Calculated properties

With r²SCAN, we obtain for La4O in Pm-3m (-1.6% biaxial strain in the (110) plane) (remark: without LO-TO splitting) a highest-frequency Γ mode without LO–TO splitting of 276 cm-1.
With PBEsol+D3, we obtain for ordered BeS0.5Se0.5 in I-42d a directional harmonic mean hole mass ⟨1/mh*⟩⁻¹ of 0.558 m_0.
With r2SCAN+rVV10, we obtain for InGaTe3 in Cmc21 a theoretical electronic band gap of 0.79 eV.
Calculations on Rb2Ca2SbBi in P4mm (-3% uniaxial strain along [100]) with SevenNet-0 (machine-learned potential) yield an atomic volume of 43.0 Å³/atom.
With HSE, we obtain for ZrTa2Ga4 in I4/mmm a theoretical electronic band gap of 0.00 eV.
With PET-OMAD-S+D3(BJ) (machine-learned potential), we obtain for HgPSeS2 in C2/m (on the lattice of ZnPSeS2) a wavenumber of the lowest-lying optical phonon at the Brillouin zone centre (negative if imaginary) of -35.80 cm-1.
Calculations on CdGa2Se3Te in P1 with HSE yield a theoretical electronic band gap of 2.13 eV.
Calculations on BaLa2TiO6 in R3 with MACE-MPA-0+D3(BJ) (machine-learned potential) (remark: without LO-TO splitting) yield a highest-frequency Γ mode without LO–TO splitting of 574 cm-1.
Calculations on MgZn2In2O6 in R3m with GGA-PBEsol (remark: doubtful) yield a static relative permittivity of 13.4.
With evGW0@PBEsol, we obtain for MgC2 in C2/m a theoretical electronic band gap of 3.90 eV.
With r²SCAN, we obtain for K2PbHfTe4 in P2/m an atomic volume of 35.3 Å³/atom.
Calculations on ordered Mg0.5Hg0.5O in R-3m with LDA (remark: without LO-TO splitting) yield a highest-frequency Γ mode without LO–TO splitting of 691 cm-1.